Simulation summary

formula	space group	case	theory	remark	vacuum work function [eV]
BaNiRuGe₂(100) slab	I-4m2, No. 119	d_slab = 6.1 Å	DFT (LDA)	doubtful	3.21